1. Sc3Te4 [Pbam, orthorhombic], Va(Te)^0 defect (4-fold site), 28-atom supercell: r²SCAN+SOC density of states within about 0.4 eV of the Fermi level 0.499 states/eV per atom
2. Pt5Ag3 [Cmmm], neutral Ag vacancy (next to 4 Ag and 8 Pt), 32-atom cell: r²SCAN+SOC density of states within about 0.4 eV of the Fermi level 0.836 states/eV per atom
3. ZrZn3 [P6_3/mmc, hexagonal]: EV93 density of states within about 0.4 eV of the Fermi level 0.396 states/eV per atom
4. Hf3AlC2 MAX phase [P63/mmc], neutral Hf vacancy (6-fold site), 36-atom cell: DFT (LDA) density of states within about 0.4 eV of the Fermi level 0.310 states/eV per atom